Formula; Space group; Case; Functional; Result
Li2SrZn2Si2; R-3m, no. 166; -; r2SCAN; "lowest plasma energy Ep over electric-field directions 2.13 eV; middle principal plasma frequency normalised by the highest 1; solar absorption efficiency of a flat surface 60 %; luminous transmittance in daylight (10 nm film) 36 %; LSPR quality factor −ε′/ε″ (λ = 633 nm) 0.00; reflectivity R(λ = 633 nm) 39 %"
Y2NiGe6; Cmce, no. 64; wavelength: 633, thickness: 10; r2SCAN; "lowest plasma energy Ep over electric-field directions 1.54 eV; middle principal plasma frequency normalised by the highest 0.94; reflectivity R(λ = 633 nm) 56 %; LSPR quality factor −ε′/ε″ (λ = 633 nm) 0.00; L* 80; CIELAB a* -1"
Y3Bi2Te; Immm, no. 71; wavelength: 1550, thickness: 10; r2SCAN; "lowest plasma energy Ep over electric-field directions 3.68 eV; middle principal plasma frequency normalised by the highest 0.98; photon-energy span of the optically clear window above the lowest-lying plasmon mode 0.06 eV; reflectivity R(λ = 1550 nm) 85 %; LSPR quality factor −ε′/ε″ (λ = 1550 nm) 3.36; L* 67"
Ca3LaTe4; Pm-3m, no. 221; -; r2SCAN; "lowest plasma energy Ep over electric-field directions 2.88 eV; middle principal plasma frequency normalised by the highest 1; solar absorption efficiency of a flat surface 76 %; luminous transmittance in daylight (10 nm film) 91 %; LSPR quality factor −ε′/ε″ (λ = 633 nm) 0.00; reflectivity R(λ = 633 nm) 11 %"
TiAl3C3; P6_3/mmc, no. 194; wavelength: 633, thickness: 10; r2SCAN; "lowest plasma energy Ep over electric-field directions 0.64 eV; middle principal plasma frequency normalised by the highest 1; photon-energy span of the optically clear window above the lowest-lying plasmon mode 0.00 eV; reflectivity R(λ = 633 nm) 32 %; LSPR quality factor −ε′/ε″ (λ = 633 nm) 0.00; L* 60"
Mn3Al2B2; P2/m, no. 10; wavelength: 532, thickness: 10; r2SCAN; "lowest plasma energy Ep over electric-field directions 1.88 eV; middle principal plasma frequency normalised by the highest 0.89; reflectivity R(λ = 532 nm) 48 %; LSPR quality factor −ε′/ε″ (λ = 532 nm) 0.00; L* 75; CIELAB a* 1"
SrRu2O8; R-3, no. 148; -; r2SCAN; "lowest plasma energy Ep over electric-field directions 0.60 eV; middle principal plasma frequency normalised by the highest 1; solar absorption efficiency of a flat surface 82 %; luminous transmittance in daylight (10 nm film) 86 %; LSPR quality factor −ε′/ε″ (λ = 633 nm) 0.00; reflectivity R(λ = 633 nm) 18 %"
BaCaAg; P21/c; -; r2SCAN; "lowest plasma energy Ep over electric-field directions 2.17 eV; middle principal plasma frequency normalised by the highest 0.87; solar absorption efficiency of a flat surface 34 %; luminous transmittance in daylight (10 nm film) 53 %; LSPR quality factor −ε′/ε″ (λ = 633 nm) 1.13; reflectivity R(λ = 633 nm) 68 %"
Ti3GaC4; Pm-3m, no. 221; wavelength: 532, thickness: 10; PBEsol; "lowest plasma energy Ep over electric-field directions 4.96 eV; middle principal plasma frequency normalised by the highest 1; reflectivity R(λ = 532 nm) 58 %; LSPR quality factor −ε′/ε″ (λ = 532 nm) 0.08; L* 80; CIELAB a* -3"
InZr4S8; R-3m, no. 166; -; r2SCAN; "lowest plasma energy Ep over electric-field directions 0.54 eV; middle principal plasma frequency normalised by the highest 1; solar absorption efficiency of a flat surface 72 %; luminous transmittance in daylight (200 nm film) 6 %; LSPR quality factor −ε′/ε″ (λ = 555 nm) 0.00; reflectivity R(λ = 555 nm) 30 %"
LaPd5; P6/mmm; wavelength: 633, thickness: 10; PBEsol; "lowest plasma energy Ep over electric-field directions 3.75 eV; middle principal plasma frequency normalised by the highest 0.80; reflectivity R(λ = 633 nm) 60 %; LSPR quality factor −ε′/ε″ (λ = 633 nm) 0.13; L* 82; CIELAB a* -1"
Sr3Nb4O12; Im-3m, no. 229; -; r2SCAN; "lowest plasma energy Ep over electric-field directions 3.69 eV; middle principal plasma frequency normalised by the highest 1; solar absorption efficiency of a flat surface 52 %; luminous transmittance in daylight (10 nm film) 98 %; LSPR quality factor −ε′/ε″ (λ = 633 nm) 0.00; reflectivity R(λ = 633 nm) 1 %"
Sc3SbSe2; C2/c, no. 15; wavelength: 633, thickness: 10; PBEsol; "lowest plasma energy Ep over electric-field directions 3.13 eV; middle principal plasma frequency normalised by the highest 0.91; reflectivity R(λ = 633 nm) 37 %; LSPR quality factor −ε′/ε″ (λ = 633 nm) 0.00; L* 68; CIELAB a* -1"
RbV4O10; C2/m, no. 12; -; r2SCAN; "lowest plasma energy Ep over electric-field directions 0.00 eV; middle principal plasma frequency normalised by the highest 0.08; solar absorption efficiency of a flat surface 82 %; luminous transmittance in daylight (10 nm film) 90 %; LSPR quality factor −ε′/ε″ (λ = 633 nm) 0.00; reflectivity R(λ = 633 nm) 13 %"
cubic perovskite BaFeO3; -; wavelength: 633, thickness: 10; r2SCAN+U; "lowest plasma energy Ep over electric-field directions 3.13 eV; middle principal plasma frequency normalised by the highest 1; photon-energy span of the optically clear window above the lowest-lying plasmon mode 0.00 eV; reflectivity R(λ = 633 nm) 29 %; LSPR quality factor −ε′/ε″ (λ = 633 nm) 0.00; L* 57"